## gaseous CF3I⁺, doublet, cation of: trifluoroiodomethane
ωB97X-D3(BJ) results
r(C-F) (center to ligand): 1.296 angstrom
distance between the carbon and iodine atoms: 2.311 angstrom
minimum bond angle θ(F–C–F): 113 degrees
largest fluorine–carbon–fluorine bond angle: 114 degrees
smallest F–C–I valence angle: 103 degrees
maximum F–C–I valence angle: 106 degrees

## gas-phase reaction SiF3(OtBu) → SiF3 + OtBu
a collision-limit estimate on CCSD(T)//PBE0-D3(BJ) results
remark: not checked against measurements
log10 of an upper bound on the high-pressure rate constant in s⁻¹ at 200 °C: -40.4
log10 of an upper bound on the high-pressure rate constant in s⁻¹ at 300 °C: -29.9
log10 of an upper bound on the high-pressure rate constant in s⁻¹ at 400 °C: -22.6

## IrCp(CO)2 adsorbed on Al/Ir-terminated IrAl(110)
RPBE//rev-vdW-DF2 results
remark: the same calculation in rev-vdW-DF2 missed its lab check on binding energies
harmonic free energy of adsorption at 10 Pa and 200 °C: 0.24 eV
harmonic free energy of adsorption at 10 Pa and 300 °C: 0.54 eV
harmonic free energy of adsorption at 10 Pa and 400 °C: 0.84 eV

## vacant O site near the boundary between non-crystalline HfO2 and non-crystalline InGa3Zn2O8, 5.5 Å into the amorphous HfO2 from interface 2, total charge +1, reaction: H in the O vacancy → the vacancy + H on a nearby anion
HISS results
remark: one path at one site in one model; not checked against measurements
barrier for the forward reaction: 2.37 eV
reverse activation energy: 0.36 eV
ΔE = E_final − E_initial: 2.01 eV